First-principles data

a-Si0.934B0.066:H (24 at.% H, density 1.995 g/cm³) was studied in r²SCAN+rVV10 (remark: a learned potential made the glass), where its Young's modulus equals 80.189 GPa, its average coordination number equals 4.020, its bond length averaged over all bonds equals 2.328 angstrom, its ΔEf equals 0.219 eV/atom and its P equals -0.397 GPa.
Within HSE06, Na on Ta's site in amorphous Ta2O5 (mean over sites) (remark: this method failed its lab check; a learned potential made the glass) is found to have a triple acceptor level (2-/3-) above Ev of 2.53 eV, a triple acceptor level (2-/3-) below Ec of 2.35 eV, a transition level (3-/4-) above Ev of 1.73 eV, a transition level (3-/4-) below Ec of 3.15 eV, a transition level (2-/4-) above Ev of 2.13 eV and a transition level (2-/4-) below Ec of 2.75 eV.
A C interstitial in a-InGaZnO4 (site-averaged) was studied in HSE06 (remark: this method failed its lab check; a learned potential made the glass; often metastable), where its transition level (2+/0) above Ev equals 2.98 eV and its transition level (2+/0) below Ec equals -0.27 eV.
amorphous Al39Sn32Zn29 oxide was studied in r²SCAN+rVV10 (remark: a learned potential made the glass), where its average Born effective charge of Al equals 2.82 e, its average Born effective charge of O equals -1.95 e, its average Born effective charge of Sn equals 3.87 e and its average Born effective charge of Zn equals 2.13 e.
a-Ti-Bi-O (cation ratio Ti:Bi = 60:40) was studied in r²SCAN+rVV10 (remark: a learned potential made the glass; this method failed its lab check; its conductivities tend to be low), where its Allen-Feldman thermal conductivity at 300 K equals 0.802 W/(m·K) and its 300 K thermal diffusivity equals 0.340 mm²/s.
amorphous germanium-sulfur (44 at.% Ge and 56 at.% S) was studied in r²SCAN+rVV10 (remark: a learned potential made the glass), where its electronic contribution to the dielectric constant equals 7.07 and its static dielectric constant equals 13.5.
amorphous Zn35Si30W20Sn15 oxide was studied in r²SCAN+rVV10 (remark: a learned potential made the glass; this method failed its lab check; its conductivities tend to be low), where its harmonic (Allen-Feldman) thermal conductivity at 100 K equals 0.330 W/(m·K), its harmonic (Allen-Feldman) thermal conductivity at 150 K equals 0.417 W/(m·K), its harmonic (Allen-Feldman) thermal conductivity at 200 K equals 0.472 W/(m·K), its harmonic (Allen-Feldman) thermal conductivity at 250 K equals 0.511 W/(m·K), its harmonic (Allen-Feldman) thermal conductivity at 400 K equals 0.578 W/(m·K) and its harmonic (Allen-Feldman) thermal conductivity at 500 K equals 0.602 W/(m·K).
amorphous silicon-antimony-tellurium-sulfur (10 at.% Si, 16 at.% Sb, 7.4 at.% Te and 66.6 at.% S) was studied in r²SCAN+D3 (remark: a learned potential made the glass), where its formation energy E_f equals -0.242 eV/atom.
amorphous Si41C31B14N14 at 2.341 g/cm³ was studied in r2SCAN (remark: a learned potential made the glass), where its static dielectric constant equals 12.747.
a-Al-B-Mg-O (cation ratio Al:B:Mg = 41:37:22) was studied in r²SCAN+rVV10 (remark: a learned potential made the glass), where its harmonic phonon specific heat at 500 K equals 1.10 J/g·K and its harmonic phonon specific heat at 600 K equals 1.17 J/g·K.
a-Al-Y-Hf-O (cation ratio Al:Y:Hf = 43:38:19) was studied in r²SCAN with HSE06's shift (remark: a learned potential made the glass), where its calculated Eg (Tauc) equals 5.806 eV and its refractive index at 633 nm equals 1.877.
amorphous arsenic-tellurium-selenium (24 at.% As, 37 at.% Te and 39 at.% Se) was studied in r²SCAN+rVV10 (remark: a learned potential made the glass), where its ρ equals 4.95 g/cc.